The (010) facet of monoclinic ordered Ga0.4Al0.6As in #8 (4.0 Å slab) was studied in r²SCAN, where its VBM depth below vacuum equals 5.75 eV.
Within r2SCAN+D3(BJ)-ATM, the (010) facet of monoclinic BiNbO4 in #15 (16.8 Å slab) is found to have a VBM depth below vacuum of 7.59 eV.
A nanosheet of monoclinic BiSb3Se4Te2 in #8 (N = 2 layers) was studied in r2SCAN+rVV10 (remark: doubtful), where its VBM depth below vacuum equals 5.55 eV.
The (110) facet of orthorhombic Rb2KOCl in #63 (15.8 Å slab) was studied in r²SCAN, where its VBM depth below vacuum equals 1.94 eV.
Ge substituting for Ga in a sheet of GaAlSe3 (1 out of 6) was studied in GGA-PBEsol (remark: doubtful), where its VBM depth below vacuum equals 5.06 eV.
Within GAM, the (100) facet of orthorhombic Sc2S2Se in #71 (11.1 Å slab) is found to have a VBM depth below vacuum of 5.16 eV.
The (010) surface of HgZn2SSe2 in Imm2 (8.1 Å film) was studied in GGA-PBEsol, where its VBM depth below vacuum equals 5.39 eV.
Within SOGGA, the (11-20) facet of trigonal YInSnBr6 in #149 (14.8 Å slab) is found to have a VBM depth below vacuum of 5.92 eV.
The (001) facet of orthorhombic KLiO in #64 (12.8 Å slab) was studied in HSE, where its VBM depth below vacuum equals 4.94 eV.
The (100) facet of tetragonal NaMg2InSe4 in #121 (9.4 Å slab) was studied in GGA-PBEsol, where its VBM depth below vacuum equals 5.46 eV.
A film, in (010) orientation, of SiS2 (thickness ~12 Å, O replacing the outermost S atoms) was studied in GGA-PBEsol, where its VBM depth below vacuum equals 6.92 eV.
Within PBEsol+D3(BJ), a nanosheet of trigonal SbTeCl in #156 (N = 2 layers) (remark: doubtful) is found to have a VBM depth below vacuum of 6.51 eV.
Within GGA-PBEsol, the (010) facet of orthorhombic ordered In0.5Sc0.5N in #26 (6.1 Å slab) is found to have a VBM depth below vacuum of 5.32 eV.
The (001) facet of monoclinic ScWN3 in #11 (15.0 Å slab) was studied in HLE16, where its VBM depth below vacuum equals 6.68 eV.
The (100) facet of orthorhombic NaNiO2 in #59 (4.2 Å slab) was studied in HSE12 (remark: doubtful: this k-mesh is coarse for a metal), where its VBM depth below vacuum equals 5.21 eV.
The (101) facet of scheelite-type HfGeO4 (13.2 Å slab) was studied in r²SCAN, where its VBM depth below vacuum equals 6.46 eV.
The (010) facet of monoclinic Mg2CdSe3 in #9 (6.3 Å slab) was studied in TASK, where its VBM depth below vacuum equals 6.22 eV.
The (11-20) surface of TbTlSe2 in R-3m (6.2 Å film) was studied in HSE (remark: doubtful: this k-mesh is coarse for a metal), where its VBM depth below vacuum equals 4.35 eV.
The (101) surface of BaTb2PdO5 in P4/mbm (4.3 Å film) was studied in GGA-PBEsol, where its VBM depth below vacuum equals 3.34 eV.
The (110) facet of orthorhombic ordered In0.5Ga0.5Sb in #31 (8.7 Å slab) was studied in HSEsol, where its VBM depth below vacuum equals 4.99 eV.
Within r²SCAN, the (001) facet of monoclinic NaInSi2O6 in #15 (5.1 Å slab) is found to have a VBM depth below vacuum of 6.18 eV.
The (100) facet of tetragonal Cs2MoOF5 in #107 (6.4 Å slab) was studied in r²SCAN, where its VBM depth below vacuum equals 4.81 eV.
The (100) facet of tetragonal KAgSe in #129 (8.9 Å slab) was studied in GGA-PBEsol, where its VBM depth below vacuum equals 3.46 eV.
The (100) facet of tetragonal ordered Mg0.4Cd0.2Zn0.4Se in #119 (6.2 Å slab) was studied in HSE, where its VBM depth below vacuum equals 6.16 eV.